DFT results

MnVCo6In4 in C2/m by PBEsol → cell volume per atom 13.5 Å^3/atom
chalcopyrite ZnSiN$_{2}$, -2% (110) biaxial strain by r²SCAN → cell volume per atom 10.0 Å^3/atom